{"compound": "solid Ga2(tmeda)(Me)6", "system": "molecular crystal, space group P21/c, 2 formula units per primitive cell", "method": "rev-vdW-DF2", "remark": "this method missed its lab check on differences between like compounds; melting and decomposition are ignored; this method overstates metal-organics' vapor pressures, on average over tenfold; a very soft mode may overstate the entropy and pressure; this functional's sublimation energies depend on the pseudopotentials", "log10 VP (Pa, 50 °C)": -0.6, "log10 VP (Pa, 100 °C)": 1.9}
{"compound": "solid Al2(C5H10N)2(Me)4 (C5H10N has SMILES [NH-]C1CCCC1)", "system": "molecular crystal, space group P41212, 4 formula units per primitive cell", "method": "PBE0-D4//rev-vdW-DF2", "remark": "the same calculation in rev-vdW-DF2 missed its lab check on differences between like compounds; melting and decomposition are ignored; this method overstates metal-organics' vapor pressures, on average over tenfold", "log10 VP (Pa, 25 °C)": -0.5, "log10 VP (Pa, 100 °C)": 3.2, "log10 VP (Pa, 150 °C)": 4.9, "log10 VP (Pa, 200 °C)": 6.2, "subl. temp. (VP = 1 mmHg) [K]": 348}